Compound, Space group, Theory, Density ρ [g/cc], Mean nearest-neighbour distance [Å], Cell length a [Å], c-axis lattice parameter [Å], Average distance from the Al site to its first coordination shell [Å]
Al2B, P-3m1, DFT (r2SCAN), 2.854, 2.286, 2.941, 10.06, 2.712